Computed values

WNbSe2Te2 in P3m1, trigonal by rev-vdW-DF2 => lattice constant a 3.484 Å, lattice constant c 13.53 Å